| formula | case | functional | Ga 4s share of the extra electron's orbital in the rearranged anion [%] | Ga 4p share of the extra electron's orbital in the rearranged anion [%] | Cl 3p share of the extra electron's orbital in the rearranged anion [%] | N 2p share of the extra electron's orbital in the rearranged anion [%] | share of the extra electron's orbital in the rearranged anion that lies outside the free atoms' occupied shells [%] | root-mean-square radius of the extra electron's orbital in the rearranged anion [Å] |
|---|---|---|---|---|---|---|---|---|
| gaseous GaCl2(Me-amd) | name: dichloro(N,N'-dimethylacetamidinato)gallium | ωB97M-V//ωB97X-D3(BJ) | 33 | 25 | 21 | 8 | 7 | 2.1 |